Task: estimate the r2SCAN result for a neutral Fe monovacancy (V_Fe) in CoFeSi (P-62m) (27-atom supercell, referenced to the pure elements).
Answer: defect formation energy 1.48 eV

Q: What does rVV10 give for a neutral Ta vacancy in TaPt2SSe5 (Cm) (36-atom cell, from the pure elements)?
A: The defect formation energy is 1.85 eV.